DFT results

AlN, Zr-on-Al substitution complexed with a Ti-on-Al substitution, lowest-energy configuration for each charge state by HSE06 (remark: the spin is unsure; not checked against measurements) -> (0/-1) charge transition level above the VBM at -1.5% hydrostatic volume change 4.727 eV, (0/-1) charge transition level above the VBM at +1.5% hydrostatic volume change 4.678 eV, defect level E(0/-1) − E$_{v}$, (001) biaxial strain of -2% 4.926 eV, defect level E(0/-1) − E$_{v}$, (001) biaxial strain of +2% 4.496 eV, (0/-1) charge transition level above the VBM at -1% strain under uniaxial stress along [100], most favorable defect orientation 4.737 eV, (0/-1) charge transition level above the VBM at +1% strain under uniaxial stress along [100], most favorable defect orientation 4.646 eV
CuAu-type In$_{0.5}$Ga$_{0.5}$As, In vacancy complexed with a Te-on-As substitution, ordered alloy, lowest-energy configuration for each charge state by HSE06 (remark: the spin is unsure; not checked against measurements) -> (0/-1) charge transition level above the VBM at -1.5% hydrostatic volume change 0.206 eV, (0/-1) charge transition level above the VBM at +1.5% hydrostatic volume change 0.262 eV, defect level E(0/-1) − E$_{v}$, (001) biaxial strain of -2% 0.169 eV, CTL (0/-1) from the valence band edge at -1% strain, uniaxial loading along [100] of the tetragonal unit cell, most favourable orientation 0.150 eV, CTL (0/-1) from the valence band edge at +1% strain, uniaxial loading along [100] of the tetragonal unit cell, most favourable orientation 0.198 eV